## trigonal MoAgCsCl6 (space group P312)
r2SCAN+U+rVV10 results
electron density of states mass: 1.1 m_e
effective density of conduction states at 300 K: 3e+19 per cm³
distance to the next conduction band of its spin: 2.91 eV
distance to the conduction bottom of the other spin: 1.70 eV
hole mass: 6.7 m_e
hole density of states mass: 5.0 m_e

## orthorhombic NpPaRbO6 (space group Imma)
r2SCAN meta-GGA results
electron density of states mass: 9.1 m_e
effective density of conduction states at 300 K: 6.8e+20 per cm³
distance to the next conduction band of its spin: 0.00 eV
hole density of states mass: 35 m_e
effective density of valence states at 300 K: 5.3e+21 per cm³
distance to the next valence band of its spin: 0.00 eV

## monoclinic ThCeSr2N4 (space group P2/m)
r2SCAN meta-GGA results
electron density of states mass: 7.2 m_e
effective density of conduction states at 300 K: 4.9e+20 per cm³
distance to the next conduction band: 0.04 eV
hole mass: 1.1 m_e
hole density of states mass: 1.3 m_e
effective density of valence states at 300 K: 3.8e+19 per cm³

## orthorhombic CeLaBr6 (space group Amm2)
r2SCAN+rVV10 results
electron density of states mass: 28 m_e
effective density of conduction states at 300 K: 3.8e+21 per cm³
distance to the next conduction band of its spin: 0.00 eV
hole density of states mass: 26 m_e
effective density of valence states at 300 K: 3.3e+21 per cm³
distance to the next valence band of its spin: 0.00 eV

## orthorhombic UBaSi2O8 (space group Cmcm)
r2SCAN meta-GGA results
electron density of states mass: 26 m_e
effective density of conduction states at 300 K: 3.3e+21 per cm³
distance to the next conduction band: 0.00 eV
hole mass: 7.6 m_e
hole density of states mass: 10 m_e
effective density of valence states at 300 K: 8.4e+20 per cm³

## monoclinic PrTlP2Se6 (space group P21/c)
r2SCAN+rVV10 results
electron density of states mass: 3.0 m_e
effective density of conduction states at 300 K: 1.3e+20 per cm³
distance to the next conduction band: 0.00 eV
hole mass: 1.7 m_e
hole density of states mass: 2.2 m_e
effective density of valence states at 300 K: 8.4e+19 per cm³

## Cs2CdBr2F2 (space group I4/mmm)
r2SCAN+rVV10 results
electron density of states mass: 0.47 m_e
effective density of conduction states at 300 K: 8.1e+18 per cm³
distance to the next conduction band: 2.68 eV
hole mass: 2.0 m_e
hole density of states mass: 8.4 m_e
effective density of valence states at 300 K: 6.2e+20 per cm³

## monoclinic Pd2LaH3 (space group Cc)
r2SCAN meta-GGA results
electron density of states mass: 2.3 m_e
effective density of conduction states at 300 K: 8.6e+19 per cm³
distance to the next conduction band: 0.23 eV
hole mass: 1.2 m_e
hole density of states mass: 3.1 m_e
effective density of valence states at 300 K: 1.3e+20 per cm³

## monoclinic Co2Ag5F12 (space group C2/m)
r2SCAN+U results
electron density of states mass: 23 m_e
effective density of conduction states at 300 K: 2.9e+21 per cm³
distance to the next conduction band of its spin: 0.00 eV
hole mass: 4.5 m_e
hole density of states mass: 5.5 m_e
effective density of valence states at 300 K: 3.3e+20 per cm³

## trigonal BiMg2SrSb (space group P3m1)
r2SCAN+rVV10 results
electron density of states mass: 1.2 m_e
effective density of conduction states at 300 K: 3.2e+19 per cm³
distance to the next conduction band: 1.01 eV
hole mass: 0.48 m_e
hole density of states mass: 0.93 m_e
effective density of valence states at 300 K: 2.2e+19 per cm³

## ZnFeO(BO3) (space group Pmc21)
r2SCAN+U results
electron density of states mass: 16 m_e
effective density of conduction states at 300 K: 1.6e+21 per cm³
distance to the next conduction band of its spin: 0.00 eV
hole mass: 8.2 m_e
hole density of states mass: 10 m_e
effective density of valence states at 300 K: 8.4e+20 per cm³

## orthorhombic Ba2PO3N (space group Pnma)
r2SCAN meta-GGA results
electron density of states mass: 2.1 m_e
effective density of conduction states at 300 K: 7.8e+19 per cm³
distance to the next conduction band: 0.02 eV
hole mass: 1.5 m_e
hole density of states mass: 3.4 m_e
effective density of valence states at 300 K: 1.6e+20 per cm³

## tetragonal YbCs2BrCl3 (space group I4mm)
r2SCAN+rVV10 results
electron density of states mass: 0.40 m_e
effective density of conduction states at 300 K: 6.3e+18 per cm³
distance to the next conduction band: 0.34 eV
hole density of states mass: 42 m_e
effective density of valence states at 300 K: 6.9e+21 per cm³
distance to the next valence band: 0.00 eV

## cubic MnF2 (space group Pa-3)
r2SCAN+U results
electron density of states mass: 0.51 m_e
effective density of conduction states at 300 K: 9.1e+18 per cm³
distance to the next conduction band of its spin: 1.70 eV
hole mass: 3.1 m_e
hole density of states mass: 4.7 m_e
effective density of valence states at 300 K: 2.5e+20 per cm³

## Li2NbF6 (space group P-31m)
r2SCAN meta-GGA results
electron density of states mass: 16 m_e
effective density of conduction states at 300 K: 1.6e+21 per cm³
distance to the next conduction band of its spin: 0.00 eV
hole density of states mass: 20 m_e
effective density of valence states at 300 K: 2.3e+21 per cm³
distance to the next valence band of its spin: 0.00 eV

## SrMgTe2 (space group R-3m)
r2SCAN+rVV10 results
electron density of states mass: 1.0 m_e
effective density of conduction states at 300 K: 2.6e+19 per cm³
distance to the next conduction band: 0.17 eV
hole mass: 0.47 m_e
hole density of states mass: 0.54 m_e
effective density of valence states at 300 K: 1e+19 per cm³

## Sm3CuSnS7 (space group P63)
r2SCAN meta-GGA results
electron density of states mass: 1.9 m_e
effective density of conduction states at 300 K: 6.4e+19 per cm³
distance to the next conduction band: 0.24 eV
hole mass: 1.3 m_e
hole density of states mass: 2.0 m_e
effective density of valence states at 300 K: 7e+19 per cm³

## monoclinic VYSr2O6 (space group C2/m)
r2SCAN meta-GGA results
electron density of states mass: 2.0 m_e
effective density of conduction states at 300 K: 7.2e+19 per cm³
distance to the next conduction band: 0.41 eV
hole mass: 2.8 m_e
hole density of states mass: 5.8 m_e
effective density of valence states at 300 K: 3.5e+20 per cm³

## tetragonal PaFeCoO6 (space group P42nm)
r2SCAN+U results
electron density of states mass: 2.1 m_e
effective density of conduction states at 300 K: 7.5e+19 per cm³
distance to the next conduction band of its spin: 0.00 eV
distance to the conduction bottom of the other spin: 0.67 eV
hole mass: 1.4 m_e
hole density of states mass: 2.5 m_e

## BaGa2Si2O8 (space group P21/c)
r2SCAN meta-GGA results
electron density of states mass: 0.47 m_e
effective density of conduction states at 300 K: 8e+18 per cm³
distance to the next conduction band: 1.53 eV
hole mass: 20 m_e
hole density of states mass: 18 m_e
effective density of valence states at 300 K: 1.9e+21 per cm³

## orthorhombic Ac2Te2S (space group Cmc21)
r2SCAN+rVV10 results
electron density of states mass: 0.55 m_e
effective density of conduction states at 300 K: 1e+19 per cm³
distance to the next conduction band: 0.76 eV
hole mass: 1.6 m_e
hole density of states mass: 2.0 m_e
effective density of valence states at 300 K: 6.8e+19 per cm³

## hexagonal ScGdH2Cl4 (space group P-6m2)
r2SCAN+rVV10 results
electron density of states mass: 7.0 m_e
effective density of conduction states at 300 K: 4.6e+20 per cm³
distance to the next conduction band of its spin: 0.00 eV
hole mass: 3.8 m_e
hole density of states mass: 4.9 m_e
effective density of valence states at 300 K: 2.7e+20 per cm³

## monoclinic C16H14ClNO (space group P21)
r2SCAN+rVV10 results
electron density of states mass: 11 m_e
effective density of conduction states at 300 K: 9.7e+20 per cm³
distance to the next conduction band: 0.00 eV
hole mass: 20 m_e
hole density of states mass: 16 m_e
effective density of valence states at 300 K: 1.7e+21 per cm³

## trigonal InTlSiF6 (space group P3m1)
r2SCAN meta-GGA results
electron density of states mass: 1.8 m_e
effective density of conduction states at 300 K: 6e+19 per cm³
distance to the next conduction band: 0.30 eV
hole mass: 3.7 m_e
hole density of states mass: 11 m_e
effective density of valence states at 300 K: 9.4e+20 per cm³

## monoclinic In2Cu2Te3S (space group C2)
r2SCAN+rVV10 results
electron density of states mass: 0.072 m_e
effective density of conduction states at 300 K: 4.8e+17 per cm³
distance to the next conduction band: 1.02 eV
hole mass: 0.65 m_e
hole density of states mass: 1.3 m_e
effective density of valence states at 300 K: 3.6e+19 per cm³

## monoclinic ZnMg4O5 (space group C2/m)
r2SCAN meta-GGA results
electron density of states mass: 0.35 m_e
effective density of conduction states at 300 K: 5.3e+18 per cm³
distance to the next conduction band: 4.15 eV
hole mass: 1.8 m_e
hole density of states mass: 3.2 m_e
effective density of valence states at 300 K: 1.4e+20 per cm³

## monoclinic TiCdCsCl6 (space group C2)
r2SCAN+U+rVV10 results
electron density of states mass: 19 m_e
effective density of conduction states at 300 K: 2e+21 per cm³
distance to the next conduction band of its spin: 0.08 eV
hole density of states mass: 21 m_e
effective density of valence states at 300 K: 2.5e+21 per cm³
distance to the next valence band of its spin: 1.53 eV

## tetragonal Cs2GeI2Br4 (space group I4/mmm)
r2SCAN+rVV10 results
electron density of states mass: 0.31 m_e
effective density of conduction states at 300 K: 4.2e+18 per cm³
distance to the next conduction band: 4.35 eV
hole mass: 1.2 m_e
hole density of states mass: 3.3 m_e
effective density of valence states at 300 K: 1.5e+20 per cm³

## tetragonal PuCs2I2Br4 (space group I4/mmm)
r2SCAN+rVV10 results
electron density of states mass: 8.7 m_e
effective density of conduction states at 300 K: 6.5e+20 per cm³
distance to the next conduction band of its spin: 0.02 eV
hole density of states mass: 23 m_e
effective density of valence states at 300 K: 2.7e+21 per cm³
distance to the next valence band of its spin: 0.34 eV

## monoclinic InTl2NaI4 (space group P2/m)
r2SCAN+rVV10 results
electron density of states mass: 0.34 m_e
effective density of conduction states at 300 K: 5e+18 per cm³
distance to the next conduction band: 0.06 eV
hole mass: 0.30 m_e
hole density of states mass: 0.30 m_e
effective density of valence states at 300 K: 4.1e+18 per cm³

## LiTlPbF6 (space group P312)
r2SCAN meta-GGA results
electron density of states mass: 0.93 m_e
effective density of conduction states at 300 K: 2.3e+19 per cm³
distance to the next conduction band: 3.58 eV
hole mass: 1.4 m_e
hole density of states mass: 2.1 m_e
effective density of valence states at 300 K: 7.6e+19 per cm³

## monoclinic RuNi2Na3O6 (space group C2/m)
r2SCAN+U results
electron density of states mass: 4.2 m_e
effective density of conduction states at 300 K: 2.1e+20 per cm³
distance to the next conduction band of its spin: 0.47 eV
hole mass: 2.1 m_e
hole density of states mass: 4.9 m_e
effective density of valence states at 300 K: 2.8e+20 per cm³